Computed values

According to SevenNet-l3i5 (machine-learned potential), Mg3Nb2O8 [C2/m] has a formation energy of -2.65 eV/atom.